Hf4Co2Ga5 (P2/m); DFT (r2SCAN); net magnetic moment 0.00 μB/atom
YbMgNi₄ (#216); DFT (r2SCAN); net magnetic moment 0.24 μB/atom
Ni₃MnSe₈ (#166); r²SCAN+rVV10; net magnetic moment 0.00 μB/atom
Y₂Ni₂Pt₅Ga (#127); DFT (r2SCAN); net magnetic moment 0.06 μB/atom